HSE06 predicts that CdGaAlSe₃Te [P1, #1] has a ρ_calc of 4.886 g cm⁻³, a mean nearest-neighbor separation of 2.474 angstrom, a cell parameter a of 5.882 angstrom, a lattice constant b of 5.976 angstrom, a c of 6.843 angstrom and a Cd-site bond length averaged over the 4 nearest neighbours of 2.706 angstrom.
r²SCAN gives Sc₃Ni₂Al [P4/mmm, #123] a ρ_calc of 4.570 g cm⁻³, a mean nearest-neighbor separation of 2.751 angstrom, a cell parameter a of 3.183 angstrom, a c of 10.01 angstrom and an Al-site bond length averaged over the 14 nearest neighbours of 3.087 angstrom.
r²SCAN gives Cu2TiSe2Te [Imm2] a ρ_calc of 5.441 g cm⁻³, a mean nearest-neighbor separation of 2.432 angstrom, a cell parameter a of 4.059 angstrom, a lattice constant b of 11.87 angstrom, a c of 5.833 angstrom and a Ti-site bond length averaged over the 4 nearest neighbours of 2.531 angstrom.
PBEsol predicts that VRu₃ [Pm3̄m, #221] has a ρ_calc of 11.08 g cm⁻³, a mean nearest-neighbor separation of 2.657 angstrom, a cell parameter a of 3.758 angstrom and a Ru-site bond length averaged over the 12 nearest neighbours of 2.657 angstrom.
HSE06 predicts that Sr₂CoVO₆ [Fm3̄m, #225] has a ρ_calc of 5.859 g cm⁻³, a mean nearest-neighbor separation of 2.031 angstrom, a cell parameter a of 7.560 angstrom and a V-site bond length averaged over the 6 nearest neighbours of 1.865 angstrom.
r²SCAN gives Pd₂AuCuSn₄ [P312, #149] a ρ_calc of 9.659 g cm⁻³, a mean nearest-neighbor separation of 2.708 angstrom, a cell parameter a of 7.176 angstrom and a c of 10.97 angstrom.
rVV10 predicts that C₃₀H₁₂S₄ [P1̄, #2] has a ρ_calc of 1.603 g cm⁻³, a mean nearest-neighbor separation of 1.273 angstrom, a cell parameter a of 9.154 angstrom, a lattice constant b of 10.38 angstrom, a c of 13.09 angstrom and a mean radius of the first coordination shell around the sulfur site of 1.713 angstrom.
r²SCAN predicts that V₂Mn [P3̄m1, #164] has a ρ_calc of 7.169 g cm⁻³, a mean nearest-neighbor separation of 2.486 angstrom, a cell parameter a of 4.097 angstrom, a c of 4.998 angstrom and a Mn-site bond length averaged over the 8 nearest neighbours of 2.502 angstrom.
PBEsol predicts that Tl₄Sb₃PS₄ [Cm, #8] has a ρ_calc of 6.849 g cm⁻³, a mean nearest-neighbor separation of 2.588 angstrom, a cell parameter a of 8.956 angstrom, a lattice constant b of 8.236 angstrom, a c of 8.886 angstrom and a conventional-cell β of 96.86 °.
HSE06+D3 predicts that Al₂GaSe₃ [C2/m, #12] has a ρ_calc of 3.908 g cm⁻³, a mean nearest-neighbor separation of 2.439 angstrom, a cell parameter a of 17.05 angstrom, a lattice constant b of 3.751 angstrom, a c of 9.989 angstrom and a conventional-cell β of 106.4 °.
rVV10 predicts that CuCoSe₂ [P4̄m2, #115] (remark: not the ground state) has a ρ_calc of 5.924 g cm⁻³, a mean nearest-neighbor separation of 2.419 angstrom, a cell parameter a of 3.815 angstrom, a c of 5.400 angstrom and a Cu-site bond length averaged over the 8 nearest neighbours of 2.558 angstrom.
PBEsol predicts that Au2CuPbSe4 [I-42m] has a ρ_calc of 8.039 g cm⁻³, a mean nearest-neighbor separation of 2.456 angstrom, a cell parameter a of 5.890 angstrom, a c of 11.68 angstrom and a Se-site bond length averaged over the 4 nearest neighbours of 2.552 angstrom.
r²SCAN predicts that In₂GeS [Pmm2, #25] has a ρ_calc of 4.990 g cm⁻³ and a mean nearest-neighbor separation of 2.607 angstrom.
r²SCAN predicts that SrMg₃Ge₈O₂₀ [Pm, #6] has a ρ_calc of 5.261 g cm⁻³, a mean nearest-neighbor separation of 1.887 angstrom, a cell parameter a of 7.348 angstrom, a lattice constant b of 5.672 angstrom, a c of 8.040 angstrom and a conventional-cell β of 90.20 °.
r²SCAN gives MgZnSn₂As₄ [Aem2, #39] a ρ_calc of 4.903 g cm⁻³, a mean nearest-neighbor separation of 2.509 angstrom, a cell parameter a of 8.432 angstrom, a lattice constant b of 8.432 angstrom and a c of 11.94 angstrom.
r²SCAN+D3(BJ) gives C₁₈H₁₄N₂O₂Te₂ [P2₁/c, #14] a ρ_calc of 2.248 g cm⁻³, a mean nearest-neighbor separation of 1.219 angstrom, a cell parameter a of 4.310 angstrom, a lattice constant b of 9.615 angstrom, a c of 19.46 angstrom and a conventional-cell β of 92.16 °.